Computed values

transition state of the gas-phase ligand exchange Ir(acac)(CO)2 + SiH3N(CH3)2 → Ir(N(CH3)2)(CO)2 + SiH3OC(CH3)(CHC(CH3)(O)), singlet path, step 1 of 2; acac: acetylacetonate; ωB97X-D3(BJ); interatomic distance R(Ir-O) for the bond cleaved during the reaction: 2.06 Å; iridium-oxygen bond order from Mayer analysis for the bond that the reaction breaks: 0.39; interatomic distance R(Si-N) for the bond cleaved during the reaction: 1.90 Å; silicon-nitrogen bond order from Mayer analysis for the bond that the reaction breaks: 0.76; iridium–nitrogen distance for the bond that the reaction forms: 2.10 Å; Mayer bond index of the Ir-N bond that the reaction creates: 0.47
gaseous Ir(dmae), name: (2-dimethylaminoethoxo)iridium; ωB97X-D3(BJ); r(Ir-O): 1.938 Å; r(Ir-N): 2.022 Å; N-Ir-O bond angle: 87 degrees